Simulation summary

formula & space group & system & functional & remark & result \\
\hline
amorphous InGaZnO$_4$ (a-InGaZnO$_4$) & - & O atom (bonded to 1 Ga and 2 Zn; 3.42 Å from the defect) at interstitial H (charge -1; as H on metal; nearest metals Zn at 1.7 Å, Ga at 1.7 Å, Zn at 2.7 Å, Ga at 3.2 Å and Ga at 3.2 Å) & r2SCAN & not checked against measurements; a learned potential made the glass; usually not the lowest form at this charge; without the cell's charged background, about 0.2 eV higher per unit of positive charge; with the core hole its sign may differ & initial-state O 1s core-level binding energy shift relative to the O average in the defect-free film -0.26 eV; initial-state oxygen 1s core-electron binding energy minus that of the same atom without the defect -0.08 eV \\
gas-phase reaction PbI4 → PbI3 + I & - & - & PBE0-D3(BJ) & - & bond dissociation enthalpy at 298 K 145.8 kJ mol⁻¹; reaction entropy at a temperature of 298 K and a pressure of 1 bar 154 J/(mol K) \\
HfO$_2$ (hafnia) & P2$_1$/c & baddeleyite, a < b < c, β = 100°, uniaxial tensile stress along [10$\bar{1}$] & r2SCAN & - & strain energy at 1% tensile strain 0.6 meV atom⁻¹; strain energy at 2.5% tensile strain 3.7 meV atom⁻¹; strain energy at 5% tensile strain 15.4 meV atom⁻¹; strain energy at 7.5% tensile strain 35.2 meV atom⁻¹; strain energy at 8.8% tensile strain 47.9 meV atom⁻¹; strain energy at 10% tensile strain 62.0 meV atom⁻¹ \\
nitrogen-on-oxygen substitutional defect in amorphous indium-gallium-zinc oxide (In:Ga:Zn molar ratio of 2:1:1) & - & O site originally coordinated by two Ga at 1.83 and 1.84 Å and one Zn at 2.03 Å & HSE06 (relaxed in HSE06) & a learned potential made the glass; not checked against measurements, and a related check on crystals missed; one site in one model & energy of reaction of ½N$_2$ with the oxygen vacancy of charge 0 to give a filled site of charge -1 (Fermi level at the bottom of the conduction band, negative if energetically favourable) 0.23 eV; energy of reaction of ½N$_2$ with the oxygen vacancy of charge +2 to give a filled site of charge -1 (Fermi level at the bottom of the conduction band, negative if energetically favourable) 0.96 eV \\
the gas-phase dissociative ionization e⁻ + Os(OH) → Os + OH⁺ + 2 e⁻ & - & - & PBE0-D3(BJ)//ωB97X-D3(BJ) & not checked against measurements; includes a large, rough spin-orbit shift & thermodynamic threshold (T = 0 K) 16.67 eV \\
anatase TiO2 & I41/amd & Sc on Ti's site & DD-RSH-CAM & this method missed its lab check on levels & emission bandwidth at 300 K for electron capture by a center of charge 0 0.81 eV \\
amorphous SiO$_2$ with a methylated surface, used as a model of SiOCH, having 2.8 Si-CH$_3$ and 1.4 OH per square nanometer & - & reaction Ru(tmm)(CO)3 → Ru(tmm)(CO)2* + CO (Ru(tmm)(CO)3 = tricarbonyl(trimethylenemethane)ruthenium) at a full inhibitor layer of octylphosphonic acid (bound by OctPO3H2 + OH* → PC8H18O3* + H2O; 0.7 per nm²), 1.45 nm² of surface per supercell & HSE06-D3(BJ)//r²SCAN+rVV10 & not checked against measurements; a spectator ligand has slipped on or left its metal; from a constrained structure, not a true saddle; one patch of a glass that a learned potential made; the constraint may raise the top; the slab may have a lower form; the true top may be higher & transition-state energy relative to the separated reactants 1.77 eV; E$_a$ from the adsorbed state 2.48 eV; transition-state destabilization by the inhibitor (positive if raised), inhibited minus uninhibited surface at their respective best sites 0.61 eV \\
Si & Fd-3m & recoiling Si atom, bonded to 4 Si, 144-atom cell at 0 K, kicked along [-0.17 -0.23 1], 39° from pointing at a bonded neighbour, on a line that passes 1.5 Å from the Si atom 1.8 Å ahead, one trajectory after a recoil of 20.6 eV & r²SCAN molecular dynamics & - & recoil atom kinetic energy after 37.35 fs 6.15 eV; recoil atom kinetic energy after 56.64 fs 0.53 eV; recoil atom kinetic energy after 84.35 fs 0.26 eV \\
As-substituted 4H-SiC (P63mc, 2.78% of Si atoms replaced, dopant density 1.3×10²¹ cm⁻³) & - & ordered array of neutral impurities on quasi-cubic (k) sites, 4 nearest-neighbor C, pure host's r2SCAN lattice, local symmetry 3m, spin-orbit coupling neglected & LAK on r²SCAN geometries & the same calculation in HSE06 missed its lab check; another form is close in energy, and other methods may prefer it & Fermi energy E$_F$ above the valence-band maximum (VBM) 3.299 eV; electron optical effective mass 0.470 m0; unscreened plasma energy ħω_p 1.99 eV \\
CaTiO$_3$ (perovskite, 8 f.u.) with Y-for-Ca substitution (×2) and Ca vacancy (×1) & - & most stable configuration found, fully relaxed, Pm symmetry, pseudocubic a ≤ b ≤ c, clamped single-domain values at 0 K & PBEsol & the same calculation in r2SCAN+rVV10 missed its lab check; the perovskite cell's tilts and polarity may come from its cation order; the cell is polar, so this may be a frozen ferroelectric's response; r2SCAN+rVV10 overestimates undoped CaTiO3's permittivity & effective dielectric constant along the a axis over a ±1 MV/cm field range 124; change in a-axis polarization from 0 to 1 MV/cm 10.90 μC cm⁻²; a-axis stored energy density U at 1 MV/cm 4.58 J/cm³ \\
amorphous Si$_3$N$_4$ surface with 4.3 NH$_2$ nm⁻² and 4.3 NH nm⁻² & - & reaction N-H* + Hf(MeCp)2Me2 → N-Hf(MeCp)2Me* + CH4 (Hf(MeCp)2Me2 = dimethylbis(methylcyclopentadienyl)hafnium) at a full inhibitor layer of acetylacetone (enol) (bound by Hacac + NH2* → C5H7O2* + NH3; 3.4 per nm²), less one molecule per cell,, 1.16 nm² periodic slab, gas held at 10 Pa & transition-state theory on rev-vdW-DF2//r²SCAN+rVV10 & not checked against measurements; a spectator ligand has slipped on or left its metal; its edge-sharing tetrahedra may be unusually reactive; one patch of a glass that a learned potential made; the slab has a lower form; with estimated vibrations & log10 of the net rate per site in s⁻¹ at 150 °C, for this reaction in the absence of competing ones -24.0; log10 of the net rate per site in s⁻¹ at 250 °C, for this reaction in the absence of competing ones -20.0; log10 of the net rate per site in s⁻¹ at 350 °C, for this reaction in the absence of competing ones -17.3 \\
initially bare TiN(100), then modified (N replaced by 3 F: 5.6 per nm²) & - & recoil ejection of F from the surface, kick along the outward normal to the F atom, which has 1 F-Ti bond to the surface and lies 0.02 Å below the highest atom, 0.71 nm² cell at 0 K & r²SCAN molecular dynamics & not checked against measurements; the fragment may still share charge with the slab where its flight was stopped & estimated final outward KE of ejected F following a recoil of 8.328 eV 0.25 eV \\
free-standing β-Ga$_2$O$_3$ (001) slab (C2/m phase) with 8 cation layers & - & orientation given in the axes of a 12.2 × 3.0 × 5.8 Å cell, both faces clean & PBEsol on r²SCAN+rVV10 geometries & not checked against measurements & surface energy σ (mean of both faces) 1.42 J/m^2; energy relative to the bulk β (C2/m) phase 206.6 meV per cation; abs(E$_{vac}$(top face) − E$_{vac}$(bottom face)) 0.00 eV \\
transition state for the oxidative addition reaction NiCl$_2$ + H$_2$O → NiH(OH)Cl$_2$ in the gas phase & - & along the triplet reaction coordinate & ωB97X-D3(BJ) & - & magnitude of ν$_{imag}$ 721 1/cm; sum of Hirshfeld charges on the atoms of the first reactant 0.03 e; excess of spin-up over spin-down electrons on the first reactant's atoms 2.10 \\
hydroxylated monoclinic ZrO2(-111), with 4.5 bridging OH per nm² & - & surface Zr atom (bonded to 6 O, and to Cl of the adsorbate; 1.6 Å below the adsorbate-free surface's top heavy atom) beside the adsorbed product of the step O-HfCl3* + H2O → O-HfCl2(OH)* + HCl (earlier: HfCl4 binds at O-H and loses Cl as HCl), coverage 0.75 per nm² & PBEsol ΔSCF on r²SCAN+rVV10 geometries & its lab check passed, but had no case like this; the product may have lower forms; less sure for a transition metal in a compound & Zr 3d5/2 chemical shift referenced to the substrate's own Zr 3d5/2 line -0.15 eV \\
N on O's site in amorphous Ga-Zn oxide (Ga:Zn = 1:5) & - & at an O site originally bonded to Ga at 1.80 Å, Ga at 1.82 Å, Zn at 1.96 Å, Fermi level at the conduction band minimum, against ½N2 and ½O2 & r2SCAN & a learned potential made the glass; not checked against measurements, and a related check on crystals missed; a single hole may be bound too weakly; one site in one model & formation energy of the defect in the 0 charge state 4.49 eV \\
•Al≡N3 center near the Si$_3$N$_4$ interface with polar Al$_{0.25}$Ga$_{0.75}$N surfaces & - & 0.7 Å inside Al$_{0.25}$Ga$_{0.75}$N from interface 1, where its (0001) metal face meets Si$_3$N$_4$ & TASK & one site in one model; shallow levels aren't counted & stable defect charge at E$_F$ − E$_V$ = 0, with E$_V$ that of Al$_{0.25}$Ga$_{0.75}$N 1 e; stable defect charge state at E$_F$ = E$_C$ of Al$_{0.25}$Ga$_{0.75}$N 0.00 e \\
adsorbate-free Mo(110) & - & one impact of a neutral 25 eV F atom, normal incidence, impact parameters 0.87 Å to top-layer Mo and 0.84 Å to Mo at depth 2.1 Å, slab at 0 K, depth measured from the topmost host atom, positive inward & r²SCAN molecular dynamics & one trajectory, not a mean & depth of the projectile at t = 21.7 fs -0.52 Å; depth of the projectile at t = 27.5 fs -0.62 Å; depth of the projectile at t = 33.2 fs -1.04 Å; depth of the projectile at t = 38.4 fs -1.50 Å; depth of the projectile at t = 48.9 fs -2.38 Å; depth of the projectile at t = 54.3 fs -2.79 Å \\
Ni(cyclo[CCHCHCHCH])(CH$_2$CHCH$_2$) on Ni(111) & - & - & RPBE//rev-vdW-DF2 & the same calculation in rev-vdW-DF2 missed its lab check & formation energy referenced to solid Ni and gas-phase CH$_4$ and H$_2$ 10.38 eV \\
clean alpha-phase Al$_2$O$_3$(0001) substrate after C$_2$H$_2$ adsorption & - & 0.73 intact molecules per nm² & r²SCAN+rVV10 & - & adsorbate binding energy E$_b$ (more negative = stronger binding) -1.08 eV \\
amorphous indium-zinc oxide (1:3 In:Zn) & - & O atom (bonded to 1 In and 4 Zn at 2.00 to 2.34 Å), defect-free quenched configuration #2 & LAK on r²SCAN geometries & such values missed their lab check; a learned potential made the glass & ¹⁷O NMR quadrupolar coupling parameter C_Q 2.40 MHz \\
gas-phase reaction S(NMe2) → S + NMe2 & - & - & PBE0-D3(BJ) & - & r(S-N), leaving ligand, reactant geometry 1.632 Å; total Mayer-Wiberg bond order to the leaving ligand 1.34; relaxed bond force constant k$_{relaxed}$ for the bond that dissociates 541 N/m; atoms-in-molecules (AIM) charge on the leaving ligand in the reactant -0.31 e; unrelaxed electronic dissociation energy 331 kJ mol⁻¹ \\
Si-terminated C49-TiSi$_2$(021) (lattice parameters a < c < b) covered with atomic chlorine & - & slab area 1.36 × 10⁻¹⁴ cm² per cell & r²SCAN+rVV10//rev-vdW-DF2 & not checked against measurements; the surface itself rearranges; at best metastable in rev-vdW-DF2; lies above a mixture of thinner and denser layers in rev-vdW-DF2; may be far too high, as forms that rebuild the surface were set aside & E$_{form}$ per adsorbate (mean, 11.8 nm⁻², Cl$_2$(g) reference) -1.90 eV \\
gas-phase reaction Be(NEt2)2 → BeH(NEt2) + EtN=CHMe & - & - & CCSD(T)//PBE0-D3(BJ) & not checked against measurements; the saddle lies below the separated products & one-step activation enthalpy at 298 K 160.9 kJ mol⁻¹ \\
BaTl$_4$ & C2/m & structure optimized with r2SCAN, axes chosen so that a > c > b & r2SCAN & - & ρ·λ (constant-MFP model, with ρ taken as 3/Tr σ) 27.4 ×10⁻¹⁶ Ω m² \\
short-circuited Pt/PbTiO$_3$/Pt heterostructure (tetragonal P4mm film, all layers (001)-oriented) & - & 25 cation planes thick, ending in PbO, fcc Pt strained to fit the film, abrupt single-domain model, planes counted from the interface that the polarization points away from & r²SCAN+rVV10 & not checked against measurements & layer-resolved out-of-plane cation–anion polar shift (cation layer 25) 0.48 Å \\
ScIr$_3$B$_4$ & P6$_3$/m & r²SCAN geometry & HSE06 + Boltzmann transport with a constant mean free path & not checked against measurements & three-axis-averaged transverse orbital Δρ/ρ(0) at Bℓ = 100 T nm (ℓ the mean free path) 3.2 %; three-axis-averaged transverse orbital Δρ/ρ(0) at Bℓ = 1000 T nm (ℓ the mean free path) 110 %; orbital Δρ$_∥$/ρ$_0$ averaged over three axes at Bℓ = 100 T·nm 0.91 %; orbital Δρ$_∥$/ρ$_0$ averaged over three axes at Bℓ = 1000 T·nm 13 % \\
gas-phase dissociative ionization e⁻ + HfCpCl → HfCl⁺ + Cp + 2 e⁻ & - & - & r²SCAN-D4//ωB97X-D3(BJ) & not checked against measurements; a ground state's spin is unsure & thermodynamic threshold (T = 0 K) 11.55 eV \\
the reaction CH3C(C)CHC(CH)CH3* → CH3C(CH)CHC(C)CH2* + H* on Ru(10-15) & - & - & rev-vdW-DF2 & - & length of the breaking C-H bond in the transition state 1.42 Å; imaginary frequency of the transition state (magnitude, rigid slab) 798 1/cm; net charge on the adsorbate at the saddle point (Bader partitioning) -1.20 e; zero-point energy contribution to the forward activation barrier -0.09 eV \\
wurtzite aluminum nitride & P6$_3$mc & vacancy–B defect pair (V$_{Al}$–B$_{Al}$), q = -2, S = 1/2, approximately C1 symmetry & HSE06 & - & total net spin on aluminum atoms 0.01 electrons; total net spin on boron atoms -0.01 electrons; total net spin on nitrogen atoms 1.00 electrons \\
CH3C(N)NCCH2 adsorbed on Cu(111) & - & - & RPBE//rev-vdW-DF2 & the same calculation in rev-vdW-DF2 missed its lab check & formation energy relative to CH$_4$(g), NH$_3$(g) and H$_2$(g) 8.25 eV \\
perovskite SrTiO$_3$ with 1 substitutional In_Ti and 1 interstitial H in 4 formula units & - & minimum-energy configuration among those examined, symmetry P1, at zero applied stress & PBEsol & not checked against measurements & frequency of the lowest optical mode at Γ in the 21-atom cell without LO-TO splitting 49 1/cm; frequency of the highest zone-center optical mode (21 atoms per cell, no LO/TO splitting) 2545 1/cm \\